Ag6V2O13As2 (space group C2/c)
functional: r2SCAN meta-GGA
energy offset between the first and second valence bands: 0.00 eV

YbNaRb2Br6 (space group Fm-3m)
functional: r2SCAN+rVV10
4p orbital population per Rb atom (occupied states): 6.0
occupied Rb 4p band centre relative to the VBM: -9.48 eV
5d orbital population per Yb atom (occupied states): 2.0
4f orbital population per Yb atom (occupied states): 13.2
occupied Yb 4f band centre relative to the VBM: -1.68 eV
4p orbital population per Br atom (occupied states): 5.5

AuPdSe4 (space group P2/m)
functional: r2SCAN meta-GGA
cell volume per atom: 22.7 Å³ per atom

SrY2PtO6 (space group P21/c)
functional: r2SCAN meta-GGA
effective mass of electrons along the crystallographic b axis: 1.5 m0
electron effective mass at 11° from the normal to the bc plane: 2.4 m0
me* (11° from [001]): 4.0 m0

Fe2RhSi (space group P4mm)
functional: r2SCAN meta-GGA
reflectivity for light of wavelength 450 nm: 51 %
reflectivity for light of wavelength 550 nm: 52 %
reflectivity for light of wavelength 633 nm: 57 %
reflectivity for light of wavelength 650 nm: 59 %

VZnP2O7 (space group P-1)
functional: r2SCAN+U
single-crystal elastic constant C11: 206 GPa
single-crystal elastic constant C12: 108 GPa
single-crystal elastic constant C13: 112 GPa
single-crystal elastic constant C22: 244 GPa
single-crystal elastic constant C23: 64.4 GPa
single-crystal elastic constant C33: 173 GPa

CaCoGe3 (space group I4mm)
functional: r2SCAN meta-GGA
spectral position of the reflectivity minimum: 550 nm
reflectivity at the bottom of the spectral dip: 53 %

GaNi2LaGe (space group P4/nmm)
functional: r2SCAN meta-GGA
color coordinate L*: 76
redness (a*): 2
CIE 1976 b* coordinate: 9
CIELAB chroma: 9

Sn4Au2Pd2Sr3 (space group Immm)
functional: r2SCAN meta-GGA
unscreened Drude plasma energy: 3.71 eV
minimum principal-axis bare plasma energy ħω_p,min: 2.35 eV
lowest-energy plasmon: 11.54 eV
−ε′/ε″ (633 nm): 0.60
solar energy absorption of an opaque layer: 44 %
daylight transmittance of a 10 nm film: 47 %

Ti2Sc2CSb2 (space group I4/mmm)
functional: r2SCAN meta-GGA
net magnetic moment μ: 0.00 Bohr magnetons per atom

BaCa2Ag2 (space group Cmc21)
functional: r2SCAN meta-GGA
single-crystal elastic constant C44: 10.8 GPa
single-crystal elastic constant C55: 12.5 GPa
single-crystal elastic constant C66: 11.2 GPa

Fe2BaS3 (space group Pm)
functional: r2SCAN meta-GGA
net magnetic moment μ: 0.00 Bohr magnetons per atom

Pd12PtSn3 (space group P4/mmm)
functional: r2SCAN meta-GGA
Pd 4d partial density of states at the Fermi level per eV per Pd atom: 0.43
Pt 5d partial density of states at the Fermi level per eV per Pt atom: 0.73
Sn 5s partial density of states at the Fermi level per eV per Sn atom: 0.052
Sn 5p partial density of states at the Fermi level per eV per Sn atom: 0.16

InSc2S (space group R-3m)
functional: r2SCAN meta-GGA
reflectivity for light of wavelength 450 nm: 44 %
reflectivity for light of wavelength 550 nm: 56 %
reflectivity for light of wavelength 633 nm: 59 %
reflectivity for light of wavelength 650 nm: 58 %

FeSn2B2O6 (space group C2/m)
functional: r2SCAN+U+rVV10
hole effective mass along the b axis: 14 m0
mh* (2° from c): 30 m0

RhMgSc2 (space group Immm)
functional: r2SCAN meta-GGA
ΔEf: -0.47 eV per atom

MgLaSr2 (space group P4mm)
functional: r2SCAN meta-GGA
absolute value of eQV_zz/h at the magnesium nucleus: 1.58 MHz
highest Mg NQR frequency: 0.474 MHz

Ca3C3Se (space group Cmmm)
functional: r2SCAN meta-GGA
conduction-band density-of-states effective mass: 0.59 m0
effective density of states for electrons at T = 300 K: 1.1e+19 cm⁻³
energy difference between the first and second conduction bands: 1.29 eV
hole effective mass mh*: 1.0 m0
DOS effective mass m*_DOS (holes): 1.2 m0
effective density of states at the valence band edge at 300 K: 3.3e+19 cm⁻³

Co2TaB2 (space group P21/m)
functional: r2SCAN meta-GGA
mean Bader basin volume V_Bader of Ta: 11.9 Å3
mean Bader basin volume V_Bader of Co: 10.2 Å3
mean Bader basin volume V_Bader of B: 7.9 Å3

Al5RhRu4 (space group P4/mmm)
functional: r2SCAN meta-GGA
ħω_p: 6.47 eV
r.m.s. Fermi speed: 5.70 ×10⁵ m/s
ρ·λ: 7.90 ×10⁻¹⁶ Ω m²
smallest principal plasma frequency: 5.52 eV
highest plasma frequency ωp in any direction: 6.90 eV
ρλ product along the best axis: 6.69 ×10⁻¹⁶ Ω m²

FrRb4F5 (space group C2/m)
functional: r2SCAN meta-GGA
mean Bader basin volume V_Bader of Fr: 38.4 Å3
mean Bader basin volume V_Bader of Rb: 26.6 Å3
mean Bader basin volume V_Bader of F: 18.4 Å3

GaMn4V3 (space group Pmmm)
functional: r2SCAN meta-GGA
bulk modulus B0: 92 GPa

Ba3Sb2S7 (space group C2/c)
functional: r2SCAN+rVV10
5p orbital population per Ba atom (occupied states): 6.0
occupied Ba 5p band centre relative to the VBM: -11.85 eV
5s orbital population per Sb atom (occupied states): 1.8
occupied Sb 5s band centre relative to the VBM: -8.12 eV
5p orbital population per Sb atom (occupied states): 2.6
3p orbital population per S atom (occupied states): 4.9

In5Ru2Zr4 (space group P2/m)
functional: r2SCAN meta-GGA
Zr 4d partial density of states at the Fermi level per eV per Zr atom: 0.75
Ru 4d partial density of states at the Fermi level per eV per Ru atom: 0.45
In 5s partial density of states at the Fermi level per eV per In atom: 0.033
In 5p partial density of states at the Fermi level per eV per In atom: 0.36

C6H16AuBF4N4 (space group C2/c)
functional: r2SCAN+rVV10
mean Bader charge on nitrogen atoms: -1.32 e
mean Bader charge on hydrogen atoms: 0.16 e
mean Bader charge on gold atoms: 0.18 e
mean Bader charge on boron atoms: 2.52 e
mean Bader charge on carbon atoms: 0.59 e
mean Bader charge on fluorine atoms: -0.87 e

ScNi3Cu2 (space group P6/mmm)
functional: r2SCAN meta-GGA
absolute value of eQV_zz/h at the nickel nucleus: 14.5 MHz
highest Ni NQR frequency: 7.37 MHz
main component Vzz of the EFG tensor at Cu: -4.92 ×10²¹ V/m²
EFG asymmetry (Cu): 0.00
absolute value of eQV_zz/h at the copper nucleus: 26.2 MHz
highest Cu NQR frequency: 13.1 MHz

IrNd3O7 (space group P21/c)
functional: HSE06 hybrid DFT
remark: 4f moments left out
largest absolute integrated magnetization in any Ir atomic sphere: 0.87 μ_B
largest absolute integrated magnetization in any O atomic sphere: 0.25 μ_B

CoCa4O6 (space group R-3c)
functional: r2SCAN+U
net magnetic moment μ: 0.00 Bohr magnetons per atom

PbKAsCl6 (space group P312)
functional: r2SCAN+rVV10
electron band mass: 0.92 m0

C19H12F5NO2S (space group P-1)
functional: r2SCAN+rVV10
cell volume per atom: 10.1 Å³ per atom

Ni8SiB2 (space group C2/m)
functional: r2SCAN meta-GGA
nearest-neighbour Ni–B distance: 2.04 angstrom
nearest-neighbour Ni–Si distance: 2.26 angstrom

CdHg4MgLi2 (space group R-3m)
functional: r2SCAN meta-GGA
main component Vzz of the EFG tensor at Li: 0.00 ×10²¹ V/m²
main component Vzz of the EFG tensor at Mg: -0.30 ×10²¹ V/m²
EFG asymmetry (Mg): 0.00
absolute value of eQV_zz/h at the magnesium nucleus: 1.44 MHz
highest Mg NQR frequency: 0.433 MHz
main component Vzz of the EFG tensor at Cd: 1.41 ×10²¹ V/m²